ordered Ge0.5Sn0.5Si2N4 [P1] (+1.2% strain applied along the [100] axis) was studied in GGA-PBEsol, where its mean electron mass equals 0.34 electron masses.